Calculated properties

Crystal & Space group & Case & Method & Enthalpy of formation [eV per atom] \\
\hline
ScNbNi6 & Pmm2 & - & DFT-r2SCAN & -0.3 \\
Ti15In & P-6m2 & spin polarisation off & DFT-r2SCAN & 0.0 \\